First-principles data

[PET-MAD-S 1.6 (machine-learned potential)] orthorhombic barium hydride (BaH2) (Pnma, No. 62): formation energy = -0.62 eV per atom; vs expt.: formation enthalpy -40.9 kcal/mol (298 K)
[GGA-PBE] In2Ga2PAs2Sb (Pmm2) (remark: doubtful: it includes the strain energy of another functional's geometry): formation energy = -0.21 eV per atom
[PBE+rVV10L] mackinawite (FeS) (P4/nmm) (remark: doubtful: it includes the strain energy of another functional's geometry): formation energy = -0.55 eV per atom; vs expt.: FeS (α, P-62c): formation enthalpy -95.1 kJ/mol
[r2SCAN meta-GGA] La2Zn (I4/mcm): formation energy = -0.19 eV per atom
[DFT-LDA] CaNi2As2 (I4/mmm): formation energy = -0.71 eV per atom
[MACE-MPA-0 (machine-learned potential)] trigonal Cu2Al3 (P-3m1, No. 164): formation energy = -0.17 eV per atom
[GGA-PBE] cubic CuNi3 (Pm-3m, No. 221) (remark: doubtful: it includes the strain energy of another functional's geometry): formation energy = 0.06 eV per atom
[GGA-PBE] GaScO3 (R-3): formation energy = -2.66 eV per atom
[GGA-PBEsol] trigonal InAuCuSb (P3m1, No. 156) (remark: doubtful: it includes the strain energy of another functional's geometry): formation energy = -0.03 eV per atom
[GGA-PBE] monoclinic W2MoSi3Ge3 (C2, No. 5): formation energy = -0.10 eV per atom
[r²SCAN+D3(BJ)] trigonal SnSTe (P3m1, No. 156): formation energy = -0.26 eV per atom
[rev-vdW-DF2] InGaSSe (R3m), sheet, 1 layer (remark: doubtful: it includes the strain energy of another functional's geometry): formation energy = -0.51 eV per atom